Computed values

Crystal  Case  Functional  Remark  Result
a free-standing (110) film of 6 cation layers cut from polar orthorhombic (Pca21) HfO2  polar axis c, bare  r2SCAN+rVV10  not checked against measurements  film-center polar displacement along the bulk polar direction divided by the bulk polar displacement 94 %; in-plane polar displacement of cations relative to anions at the film centre (magnitude) 0.271 Å; mid-film cation–anion polar displacement (out-of-plane magnitude) 0.000 Å
amorphous InGaZnO4 (cooled at 270 K/ps)  13 O atoms (those within 4 Å of the defect) at an O vacancy holding one H (charge -1; as H on metal; the missing O was bonded to 2 In and 2 Ga; nearest metals Ga at 1.8 Å, Ga at 2.3 Å, In at 2.5 Å, Zn at 3.4 Å and In at 3.5 Å)  r2SCAN  not checked against measurements; a learned potential made the glass; the structure isn't a minimum in HSE06; it may ionize in a larger cell; metals trap two of the electrons, and in HSE06 such forms are almost never as stable as charge +1; includes a lasting rearrangement of the glass; without the cell's charged background, about 0.2 eV higher per unit of positive charge  average initial-state O 1s core-level binding energy shift relative to the same atoms in the defect-free structure -0.16 eV
In-Ga-Zn oxide (amorphous, 1:4:1 metal atomic ratio)  Ga atom (bonded to 5 O; 3.88 Å from the defect) at interstitial H (charge +1; as a hydroxyl; nearest metals Ga at 2.5 Å, In at 2.7 Å, Ga at 2.8 Å, In at 3.1 Å and Ga at 3.2 Å)  LAK on r2SCAN geometries  such values missed their lab check; a learned potential made the glass  ⁷¹Ga NMR quadrupolar coupling parameter C_Q -16.8 MHz
pristine C54 TiSi$_{2}$(001)  C atom (bonded to H, 2 C and Ru; one of 4 alike) of intact adsorbed RuCp2, adsorbed at an areal density of 0.64/nm²  r2SCAN+rVV10  the thin slab distorts; the surface is metastable, as it has a lower form; partly dissociated, with a bond stretched by over 18%  bond distance R(C–H) 1.08 Å; smallest bond length d(C–C) 1.40 Å; maximum C–C bond length 1.44 Å; bond distance R(C–Ru) 2.31 Å; z − z(top heavy atom of the adsorbate-free surface) 4.0 Å
substitutional O on the N site in the TiN(001)/m-HfO$_{2}$(010)/TiN(001) metal–insulator–metal stack  depth in electrode 4.2 Å (from interface 2), coordination 6 Ti, sheet density 9.4×10¹³ cm⁻²  LAK  one site in one model  Bader effective charge of the O atom (negative = electrons gained) -1.48 e
dissociation of an isolated TiF(OH) molecule into Ti(OH) and F⁻ upon capture of a free electron  -  CCSD(T)//ωB97X-D3(BJ)  not checked against measurements; a ground state's spin is unsure  thermochemical reaction threshold ΔE(0 K) 3.44 eV
W(110)/a-SiO$_{2}$/W(110) MIM structure with 1.8 added oxygen atoms per nm²  O atom (bonded to 1 Si at 1.65 Å and 3 W at 2.17 to 2.25 Å; 1.4 Å outside the electrode's outer plane) in a stack  LAK ΔSCF on r2SCAN geometries  atoms' shifts narrowly missed their lab check; one small model of the interface; the stack has a lower, rebuilt form; the oxide's binding energies are probably too high  BE(O 1s) from the Fermi level after calibration against a single measured line 532.27 eV
zincite (ZnO)  zinc monovacancy (V_Zn), -2 charge state, 1 × 10²⁰ defects per cm³, at 300 K within the relaxation time approximation, excluding scattering by free carriers  PBEsol (partly with r2SCAN force constants) + T-matrix and Boltzmann transport  the same calculation in r2SCAN missed its lab check on dopants that give free carriers; the defect's scattering is probably a little low; a lower structure may have been missed; this charge state may not be the stable one; rough, as an atom is too loosely held to be harmonic  frequency below which phonons contribute 50% of κ$_{L}$ 1.9 THz; Λ$_{ph}$ at 50% cumulative κ$_{ph}$ 46 nm